Cs-Au-Bi compound Cs3Au3Bi2 in C2/c, #15
functional: r2SCAN meta-GGA
heat of formation: -0.44 eV/atom

ferric oxide in I2_12_12_1, #24
functional: r2SCAN+U
heat of formation: -1.66 eV/atom
experimental value: Fe2O3 (trigonal, R-3c): formation enthalpy -822.2 kJ/mol (293 K)

BeCN2 in I-4m2
functional: r2SCAN meta-GGA
heat of formation: -0.54 eV/atom

Na2MnFe2(PO4)3 in C2/c, #15
functional: r2SCAN+U
heat of formation: -2.36 eV/atom

Be2CON2 in Pmn2_1, #31
functional: r2SCAN+rVV10
heat of formation: -1.42 eV/atom

CaNiScO4 (calcium nickel scandium oxide) in P-1, #2
functional: r2SCAN+U
heat of formation: -2.70 eV/atom

Ni4Bi2S (nickel bismuth sulfide) in P2_1, #4
functional: r2SCAN+rVV10
heat of formation: -0.04 eV/atom

NbMoO2 (niobium molybdenum oxide) in Pm, #6
functional: r2SCAN meta-GGA
heat of formation: -1.94 eV/atom

KAl2SbO6 in C2/m, #12
functional: r2SCAN meta-GGA
heat of formation: -2.53 eV/atom

Mn3RuSi in P212121
functional: r2SCAN meta-GGA
heat of formation: -0.36 eV/atom

K2Na3B3 in P-3m1
functional: r2SCAN meta-GGA
heat of formation: 0.21 eV/atom

CrGe2O6 in Fdd2, #43
functional: r2SCAN meta-GGA
heat of formation: -1.92 eV/atom